Calculated properties

monoclinic Sn2GeO6 [P2_1/c]
functional: r2SCAN meta-GGA
net spin moment: 0.00 μB/atom

cubic CdRh [Pm-3m]
functional: r2SCAN meta-GGA
net spin moment: 0.00 μB/atom

orthorhombic CrZr2O12As2 [Pbcn]
functional: r2SCAN meta-GGA
net spin moment: 0.00 μB/atom

rhombohedral V13Sc3C14 [R32]
functional: r2SCAN meta-GGA
net spin moment: 0.00 μB/atom

rock-salt ZnS
functional: r2SCAN meta-GGA
net spin moment: 0.00 μB/atom

rhombohedral In2Mn3Cl8 [R-3m]
functional: r²SCAN+rVV10
net spin moment: 0.00 μB/atom

Hf3PdSb7 [Pmm2]
functional: r2SCAN meta-GGA
net spin moment: 0.00 μB/atom

monoclinic Bi4CaO9 [P2/c]
functional: r²SCAN+rVV10
net spin moment: 0.00 μB/atom

monoclinic NbBiRbCs4O3 [P2_1/c]
functional: r²SCAN+rVV10
net spin moment: 0.00 μB/atom

KZr8Ga2Si4As2 [Cmmm]
functional: r2SCAN meta-GGA
net spin moment: 0.00 μB/atom

BiTa6O10(AsO4)5 [P1]
functional: r²SCAN+rVV10
net spin moment: 0.00 μB/atom

orthorhombic Ti34N41 [Amm2]
functional: r2SCAN meta-GGA
net spin moment: 0.00 μB/atom